Within HSE06 hybrid DFT, an O atom (bonded to 1 P at 1.69 Å, 1 Ge at 1.93 Å and 1 Hf at 2.30 Å; bonded to the added P; 0.1 Å into the amorphous HfO2 from the interface) at a Ge dangling bond (backed by two Ge and one O) with P in place of the Ge (charge 0; 0.3 Å into the Ge from the interface) in a stack of HfO2 on Ge(001) (remark: one small model of the interface; includes a wider rearrangement of the stack) is found to have a ground-state intrinsic atomic orbital (IAO) charge on the oxygen atom of -0.77 e.
An O atom (bonded to 3 Zn at 1.96 to 2.07 Å and 1 In at 2.15 Å; 2.7 Å from the defect's centre; 2.8 Å into the amorphous InGaZn4O7 from the interface) at an O vacancy (charge 0; 2.2 Å into the amorphous InGaZn4O7 from the interface) in a stack of a-Al2O3/a-InGaZn4O7 stack was studied in HSE06 hybrid DFT (remark: one small model of the interface), where its ground-state intrinsic atomic orbital (IAO) charge on the oxygen atom equals -1.27 e.
An O atom (bonded to 1 Ga at 1.86 Å, 2 Zn at 1.99 to 2.11 Å and 1 Hf at 2.31 Å; 2.9 Å from the defect's centre; 0.8 Å into the amorphous InGaZn4O7 from the interface) at an O vacancy with 2 N in place of 2 O beside it (charge +2; 0.8 Å into the amorphous InGaZn4O7 from the interface) in a stack of a-HfO2/a-InGaZn4O7 stack was studied in HSE06 hybrid DFT (remark: one small model of the interface; includes a wider rearrangement of the stack; atoms move off their sites), where its ground-state intrinsic atomic orbital (IAO) charge on the oxygen atom equals -1.07 e.
An O atom (bonded to 1 Al at 1.74 Å and 1 Zr at 1.89 Å with an angle of 127°; bonded to the added Al; 0.5 Å into the orthorhombic Hf0.5Zr0.5O2 from the interface) at an O vacancy with 2 Al in place of Hf and Zr beside it (charge 0; 1.1 Å into the orthorhombic Hf0.5Zr0.5O2 from the interface) in a stack of o-Hf0.5Zr0.5O2(100)/a-SiO2 heterostructure was studied in HSE06 hybrid DFT (remark: one small model of the interface; the alloy is an ordered stand-in), where its ground-state intrinsic atomic orbital (IAO) charge on the oxygen atom equals -0.80 e.